Calculated properties

## BaAl2Sb2O7 [#155]
AFQMC on cohesion (against r2SCAN) results
AFQMC correction to the cohesive energy: -0.02 eV atom⁻¹

## ThRhSb [F-43m]
the RPA on a second structure type (on r2SCAN's orbitals) results
ΔE_RPA (PbFCl-type phase − this phase): 205 meV/atom
absolute energy difference with respect to the PbFCl-type polymorph in the random-phase approximation: 205 meV/atom

## Ti3AlC2 MAX phase, temperature: 300, doping: 20
r2SCAN results
inertial (conductivity) effective mass at 300 K with 10²⁰ electrons/cm³: 2.29 m_0
conductivity effective mass at a hole concentration of 10²⁰ cm⁻³ and 300 K: 1.78 m_0
complexity factor Nv*K* at a hole doping level of 10²⁰ cm⁻³ and T = 300 K: 1.5
two-signed thermopower at 300 K: 8 μV K⁻¹

## Ca4N2S [#63]
DD-RSH-CAM results
calculated smallest vertical gap relative to the band gap Eg, both from DD-RSH-CAM: 0.14 eV

## TeBr2 [P1], (012) surface
r2SCAN+rVV10 results
specific surface energy: 0.16 J/m^2

## CaCu3Ge4O12 [#204]
r2SCAN+U+rVV10 results
average volume per atom: 9.3 Å3/atom

## Li3Sc(BO3)2 [P21/c], compare: elements
RPBE results
bandgap computed using the RPBE functional: 4.51 eV

## Sr3ZnNb2O9 [#164]
HSE06 results
calculated direct band gap: 4.62 eV